Formula & Symmetry & Method & Result \\
\hline
KMg3ZnBi3 & R3m & DFT-PBEsol & DOS near E$_{F}$ (about ±0.4 eV) 0.141 states/eV per atom \\
Zr2Ge & P4/nmm & DFT (r2SCAN) & a-axis length 3.954 Å; c-axis lattice parameter 7.739 Å; density 7.003 g cm⁻³; average nearest-neighbour interatomic distance 2.804 Å; shortest interatomic contact 2.796 Å \\